First-principles data

According to rVV10, neutral Sn_Pt (next to 6 Se) in SnPt2S2Se4 (Cm) (36-atom simulation cell, with respect to the elemental phases) has a formation energy of 0.2 eV.

At the HSE06 level, neutral P_Al (next to 1 As and 3 P) in Ga3Al3P5As (P2) (24-atom simulation cell, with respect to the elemental phases) (remark: doubtful: it includes the strain energy of another functional's geometry) shows a formation energy of 3.6 eV.

According to PBEsol, neutral Rh_Sb (site 2 of 3) in Sr2Rh3AgSb4 (P-4m2) (30-atom simulation cell, with respect to the elemental phases) has a formation energy of 1.5 eV.

According to MACE-MPA-0 (machine-learned potential), IrCo4Pt (C2) has a volume of 13 Å³/atom.

According to TM, neutral V_Sb in Y6GaSb2 (P31m) (periodic cell with 27 atoms) has a DOS within ~0.4 eV of E_F of 1.339 states/eV per atom.

At the r²SCAN level, HfZr3NbN5 (Imm2) shows a DOS within ~0.2 eV of E_F of 0.351 states/eV per atom.

According to PET-OMat-S+D3(BJ) (machine-learned potential), the (010) face of MgHg2Te3 (Cc) (20.6 Å thick) has a surface energy γ of 0.4 J/m².

According to PBEsol, the (11-20) face of Cr3N (P6_322) (9.2 Å thick) has a surface energy γ of 3.3 J/m².